Computed values

r2SCAN+rVV10//rev-vdW-DF2 gives the dissociation of adsorbed SiCl₄ into adsorbed SiCl₃ and adsorbed Cl on the Si-terminated (111) surface of NiSi₂ precovered with 5.2 Cl per nm² (1.15 nm² cell) (remark: not checked against measurements) a reaction energy (each species adsorbed separately) of -0.31 eV.

RPBE//r2SCAN+rVV10 gives the ligand transfer F* + BBr3 → Br* + BFBr2, which hands Br to a top Al atom (originally bonded to 5 F) on (01-12) surface of α-AlF₃ at its pentacoordinate site (1.92 nm² cell) (remark: not checked against measurements; the ligand ends on another atom) a reaction energy (from the most strongly bound state found to the separated products) of -0.13 eV.

RPBE//rev-vdW-DF2 predicts that the reaction HCl* → Cl* + H* on Si-terminated NbSi₂(10-12) precovered with 9.1 Cl per nm² (1.53 nm² cell) (remark: not checked against measurements; the surface itself rearranges; the layer rearranges into a lower form than its reference; the layer rearranges into a higher form than its reference, and a lower one may exist; the layer has a lower arrangement that the search missed; the search may have missed a lower arrangement of the layer; may include a further rebuilding of the surface) has a reaction energy (each species adsorbed separately) of -0.91 eV.

optB88-vdW//rev-vdW-DF2 gives H₂O* → OH* + H* on Ru(0001) precovered with 1.3 hfac nm⁻² (1.59 nm² cell, hfac: hexafluoroacetylacetonate) (remark: not checked against measurements) a reaction energy (each species adsorbed separately) of -0.03 eV.

optB88-vdW//rev-vdW-DF2 predicts that dissociation of adsorbed Si₂H₆ into 2 adsorbed SiH₃ on the Si-terminated TaSi₂(10-12) surface precovered with 11.8 Si per nm² (1.53 nm² cell) (remark: not checked against measurements) has a reaction energy (each species adsorbed separately) of -1.26 eV.

optB88-vdW//rev-vdW-DF2 predicts that the surface reaction CHC(C)NH₂_ads → CHC(C)NH_ads + H_ads on CoSi₂(110), Co/Si termination (remark: not checked against measurements) has a reaction energy (each species adsorbed separately) of -0.38 eV.

rev-vdW-DF2//r2SCAN+rVV10 predicts that the etch step (*N)2SiF2 + HF(g) + HF(g) → (*N)SiF3 + *NH + HF(g) (HF breaking the Si-N back bond, with a second HF as the proton's relay; once the site has reacted with 1 HF; the site also has a dative bond to *NH2) on β-Si₃N₄ (0001) slab with 6.0 surface NH₂ and 6.0 surface NH per square nanometer (1.50 nm² cell) (remark: not checked against measurements) has a reaction energy (from the separated reactants to the separated products) of -0.49 eV and a reaction energy (from the separated reactants to the adsorbed products, before desorption) of -0.97 eV.

optB88-vdW//rev-vdW-DF2 predicts that the reaction Pt(CH3)2(CO)2* → Pt(CH3)2(CO)* + CO* on Pt(111) (remark: this method puts whole depositions too far uphill) has a reaction energy (each species adsorbed separately) of -0.23 eV.

RPBE//rev-vdW-DF2 predicts that the reaction HCl* → Cl* + H* on Ni/Si-terminated NiSi(111) precovered with 6.9 Cl per nm² (1.16 nm² cell) (remark: not checked against measurements; the layer rearranges into a higher form than its reference, and a lower one may exist) has a reaction energy (each species adsorbed separately) of -0.18 eV.

r2SCAN+rVV10//rev-vdW-DF2 predicts that the reaction TiCpCl3* + SiI3* → TiCpCl2* + SiClI3* on Si-terminated C49-TiSi2(021) (axes a < c < b) (remark: this method puts whole depositions too far uphill; an adsorbed state has a lower form, perhaps behind a barrier; the surface itself rearranges; an adsorbate has partly split) has a reaction energy (each species adsorbed separately) of -0.16 eV.

HSE06-D3(BJ)//r2SCAN+rVV10 gives the etch step (*Ge)2(*GeI)GeI + Br(g) → (*Ge)2GeIBr + *GeI• (Br• breaking the Ge-Ge dimer bond) on Ge(100)-(2×1) slab fully I-capped at the dimers, one I per dimer atom (1.28 nm² cell) (remark: not checked against measurements; other bonds change too; without the halogen atom's spin-orbit coupling) a reaction energy (from the separated reactants to the product, at the best site found) of -0.85 eV.

r2SCAN+rVV10//rev-vdW-DF2 predicts that the reaction AlH2(EtCp)* → AlH2* + (EtCp)* on Al-terminated Ni2Al3(10-11) (remark: this method puts whole depositions too far uphill; an adsorbate's ring lies on the surface, and has nearly left its metal) has a reaction energy (each species adsorbed separately) of -0.40 eV.

rev-vdW-DF2//r2SCAN+rVV10 gives the etch step SF4(g) → F (on 3 Mo) + SF3 (near the surface, with no covalent bond to it) (SF4 breaking its S-F bond) on S-deficient monolayer MoS₂ lacking one in 16 of the top-layer S atoms (1.40 nm² cell) (remark: not checked against measurements; the path was followed in a higher electronic state) a reaction energy (from the separated reactants to the product) of -0.73 eV.

r2SCAN+rVV10//rev-vdW-DF2 predicts that hydrogen transfer from cyclo[C(CH₂)CCCHCH]* to the Al-terminated D0_23-ZrAl₃(110) surface, giving cyclo[C(CH)CCCHCH]* + H* (remark: not checked against measurements) has a reaction energy (each species adsorbed separately) of 0.19 eV.

optB88-vdW//rev-vdW-DF2 gives the Hf(NH₃)Cl* fragmentation step giving HfCl* + NH₃* on a HfN(100) slab with an Hf/N mixed termination (remark: this method puts whole depositions too far uphill) a reaction energy (each species adsorbed separately) of 0.05 eV.

r2SCAN+rVV10//rev-vdW-DF2 gives CH₃OH(a) → CH₃O(a) + H(a) on the Mo(321) surface with a preadsorbed bromine density of 6.3 atoms/nm² (1.11 nm² cell) (remark: not checked against measurements) a reaction energy (each species adsorbed separately) of -1.47 eV.